{"compound": "Sc- and F-doped o-Hf₀.₅Zr₀.₅O₂ (Pca2₁), Sc on 3.12% of cation sites and F on 1.56% of anion sites", "system": "zero external stress, one special quasi-random Zr₁₆Hf₁₅ScO₆₃F cell, domain-wall-free switching with interchange of the spacer and polar layers", "method": "DFT-LDA", "remark": "not checked against measurements", "end-point energy difference of the switching path (final minus initial) at fixed dopant arrangement [meV per formula unit]": 17.3, "Ps = ΔP/2 along the c axis [μC cm⁻²]": 55.6}